Simulation summary

| compound | case | method | remark | unsigned vacuum potential jump ΔV_vac between opposite faces [eV] |
|---|---|---|---|---|
| M-phase (P21/c) Hf0.5Zr0.5O2 (011) film with 8 layers of metal ions and vacuum on both sides | interleaved Hf and Zr planes, top and bottom surfaces each with 3 HF adsorbed per 38 Å² cell | PBEsol on r2SCAN+rVV10 geometries | not checked against measurements; sensitive to the arrangement of H | 0.06 |
| self-standing CeO2(100) film of 6 cationic layers derived from the bulk Fm-3m fluorite structure | with 1 NH in place of 1 O per face in a 29 Å² surface unit cell | r2SCAN on r2SCAN+rVV10 geometries | not checked against measurements; sensitive to the arrangement of H | 0.00 |
| free-standing (101)-cut membrane of rutile-structured GeO2 (P42/mnm) comprising 6 cationic layers | 2×1 supercell, 6 H2O adsorbed on each surface per 46 Å² cell | PBEsol on r2SCAN+rVV10 geometries | not checked against measurements; some molecules are loosely bound and turn easily; sensitive to the arrangement of H | 0.00 |
| unsupported ultrathin film of alpha-phase Ga2O3 (corundum, R-3c) consisting of 10 cation layers parallel to (10-10) | indexed with a = 5.0 Å, b = 5.0 Å, c = 13.4 Å, coverage of 3 HF per 67 Å² on each surface | PBEsol on r2SCAN+rVV10 geometries | not checked against measurements; sensitive to the arrangement of H | 0.00 |
| freestanding (112)-oriented tetragonal HfO2 (P42/nmc) thin film with a thickness of 8 cation layers | indexed with a = 3.6 Å, b = 3.6 Å, c = 5.2 Å, coverage of 3 HCl per 36 Å² on each surface | r2SCAN+rVV10 | not checked against measurements; it may have no barrier to the lower form; sensitive to the arrangement of H; only metastable | 0.16 |